Computed values

## C19H13ClN2O2 in P-1, No. 2
r²SCAN+rVV10 shifted to the HSE06 gap results
zero-frequency electronic refractive index: 1.84
high-frequency dielectric constant: 3.40
refractive index at 589 nm: 2.00
birefringence in the long-wavelength limit: 0.140
birefringence (λ = 589 nm): 0.206
absorption threshold for vertical transitions at α = 1 μm⁻¹: 2.12 eV

## RbFrH2 in P4/mmm, No. 123
r²SCAN+rVV10 shifted to the HSE06 gap results
zero-frequency electronic refractive index: 1.71
high-frequency dielectric constant: 2.93
refractive index at 589 nm: 1.78
birefringence in the long-wavelength limit: 0.007
birefringence (λ = 589 nm): 0.008
Abbe's number: 12

## Be2SrAsP in I4mm, No. 107
r²SCAN shifted to the HSE06 gap results
zero-frequency electronic refractive index: 3.04
high-frequency dielectric constant: 9.25
refractive index at 589 nm: 3.17
birefringence in the long-wavelength limit: 0.064
birefringence (λ = 589 nm): 0.308
absorption threshold for vertical transitions at α = 1 μm⁻¹: 1.39 eV

## YbFr2Cl4 in I4/mmm, No. 139
r²SCAN+rVV10 shifted to the HSE06 gap results
zero-frequency electronic refractive index: 1.67
high-frequency dielectric constant: 2.79
refractive index at 589 nm: 1.71
birefringence in the long-wavelength limit: 0.011
birefringence (λ = 589 nm): 0.016
absorption threshold for vertical transitions at α = 1 μm⁻¹: 3.35 eV

## Zn3Ca4F14 in P-62m, No. 189
r²SCAN shifted to the HSE06 gap results
zero-frequency electronic refractive index: 1.50
high-frequency dielectric constant: 2.25
refractive index at 589 nm: 1.51
birefringence in the long-wavelength limit: 0.003
birefringence (λ = 589 nm): 0.003
Abbe's number: 100

## C3H6O2 in Pnma
r²SCAN+rVV10 shifted to the HSE06 gap results
zero-frequency electronic refractive index: 1.56
high-frequency dielectric constant: 2.44
refractive index at 589 nm: 1.57
birefringence in the long-wavelength limit: 0.147
birefringence (λ = 589 nm): 0.155
Abbe's number: 62

## Ac2CeRb3Se6 in C2/m, No. 12
r²SCAN+rVV10 shifted to the HSE06 gap results
zero-frequency electronic refractive index: 2.00
high-frequency dielectric constant: 4.00
refractive index at 589 nm: 2.05
birefringence in the long-wavelength limit: 0.079
birefringence (λ = 589 nm): 0.090
Abbe's number: 27

## C16H28CoN10O10 in P-1
r²SCAN+rVV10 shifted to the HSE06 gap results
zero-frequency electronic refractive index: 1.59
high-frequency dielectric constant: 2.52
refractive index at 589 nm: 1.60
birefringence in the long-wavelength limit: 0.122
birefringence (λ = 589 nm): 0.128
Abbe's number: 64

## Sn2PuCsBr8 in P-1, No. 2
r²SCAN+rVV10 shifted to the HSE06 gap results
zero-frequency electronic refractive index: 1.91
high-frequency dielectric constant: 3.64
refractive index at 589 nm: 1.96
birefringence in the long-wavelength limit: 0.103
birefringence (λ = 589 nm): 0.119
Abbe's number: 24

## FeK3Cl5 in I422, No. 97
r²SCAN+U+rVV10 shifted to the HSE06 gap results
zero-frequency electronic refractive index: 1.65
high-frequency dielectric constant: 2.72
refractive index at 589 nm: 1.67
birefringence in the long-wavelength limit: 0.014
birefringence (λ = 589 nm): 0.016
Abbe's number: 40

## K2CsI3 in Immm, No. 71
r²SCAN+rVV10 shifted to the HSE06 gap results
zero-frequency electronic refractive index: 1.71
high-frequency dielectric constant: 2.94
refractive index at 589 nm: 1.75
birefringence in the long-wavelength limit: 0.004
birefringence (λ = 589 nm): 0.004
Abbe's number: 27

## AlZnAg2F7 in Imma, No. 74
r²SCAN shifted to the HSE06 gap results
zero-frequency electronic refractive index: 1.55
high-frequency dielectric constant: 2.40
refractive index at 589 nm: 1.56
birefringence in the long-wavelength limit: 0.001
birefringence (λ = 589 nm): 0.001
Abbe's number: 66